Task: estimate the LDA result for NbS2 [R-3m] (remark: doubtful: it includes the strain energy of another functional's geometry).
Answer: enthalpy of formation -1.30 eV/atom
Experimentally, NbS2 (phase not stated) has a formation enthalpy of -356 kJ/mol (298.15 K).

Q: What does SCAN give for orthorhombic RuWO4 [Cmmm, #65] (1 + 1 superlattice)?
A: The enthalpy of formation is -1.69 eV/atom.

Task: estimate the MACE-MPA-0 (machine-learned potential) result for ScTi2Co [P21/m].
Answer: enthalpy of formation -0.19 eV/atom

Q: What does TM give for Nb6InSn [P-4m2] (2 + 2 superlattice) (remark: doubtful: it includes the strain energy of another functional's geometry)?
A: The enthalpy of formation is -0.18 eV/atom.

Task: estimate the LDA result for trigonal YCu3P2 [P-3m1, #164].
Answer: enthalpy of formation -0.64 eV/atom

Task: estimate the RPA@r2SCAN result for NiPt2Zn [P4/mmm].
Answer: enthalpy of formation -0.38 eV/atom

Q: What does GGA-PBEsol give for cubic Ti3Ni [Pm-3n, #223]?
A: The enthalpy of formation is -0.21 eV/atom.

Task: estimate the GGA-PBEsol result for YScC3N6 [P21/m] (2 + 2 superlattice).
Answer: enthalpy of formation -0.81 eV/atom

Q: What does LDA give for hexagonal Hf2HgN [P63/mmc, #194]?
A: The enthalpy of formation is -1.60 eV/atom.

Task: estimate the BEEF-vdW result for rhombohedral Ba3Sr3Sn2O2 [R-3m, #166] (1 + 1 superlattice).
Answer: enthalpy of formation -1.51 eV/atom

Q: What does RPA@r2SCAN give for orthorhombic NiC (nickel monocarbide) [Cmcm, #63]?
A: The enthalpy of formation is 0.62 eV/atom.

Task: estimate the LDA result for tetragonal Ta2WMn [P4/mmm, #123] (remark: doubtful: it includes the strain energy of another functional's geometry).
Answer: enthalpy of formation -0.11 eV/atom

Q: What does HSE give for Au4CuIn [Cmmm]?
A: The enthalpy of formation is -0.10 eV/atom.

Task: estimate the LDA result for cubic MnRhCoAl [F-43m, #216].
Answer: enthalpy of formation -0.41 eV/atom

Task: estimate the r²SCAN result for trigonal Sr2Ni2Cu2SiGe [P3m1, #156] (2 + 2 superlattice).
Answer: enthalpy of formation -0.39 eV/atom

Q: What does SCAN give for monoclinic HfTiTe4 [C2/m, #12] (remark: doubtful: it includes the strain energy of another functional's geometry)?
A: The enthalpy of formation is -0.80 eV/atom.

Q: What does HSE give for orthorhombic TaTiSi2 [Pmc21, #26] (2 + 2 superlattice) (remark: doubtful: it includes the strain energy of another functional's geometry)?
A: The enthalpy of formation is -0.67 eV/atom.

Q: What does MACE-MPA-0 (machine-learned potential) give for hexagonal MoAs (molybdenum monoarsenide) [P-6m2, #187]?
A: The enthalpy of formation is -0.20 eV/atom.

Task: estimate the r²SCAN result for trigonal Ba2SrBi2 [P-3m1, #164].
Answer: enthalpy of formation -1.11 eV/atom

Task: estimate the HSE result for tetragonal YbNiPtAs2 [P4/mmm, #123] (2 + 2 superlattice) (remark: doubtful: it includes the strain energy of another functional's geometry).
Answer: enthalpy of formation -0.73 eV/atom

Q: What does vdW-DF-cx give for cubic CrCu3 [Pm-3m, #221] (remark: not the ground state; doubtful: it includes the strain energy of another functional's geometry)?
A: The enthalpy of formation is 0.29 eV/atom.

Task: estimate the HSE result for tetragonal MgZnC [P4/mmm, #123] (4 + 4 superlattice).
Answer: enthalpy of formation 0.44 eV/atom

Task: estimate the HSE result for anti-NiAs-type niobium nitride.
Answer: enthalpy of formation -1.27 eV/atom
When NbN (phase not stated) is measured, the formation enthalpy is -237.7 kJ/mol (298 K).

Q: What does MACE-MPA-0 (machine-learned potential) give for cubic MgLaGa4 [F-43m, #216]?
A: The enthalpy of formation is -0.30 eV/atom.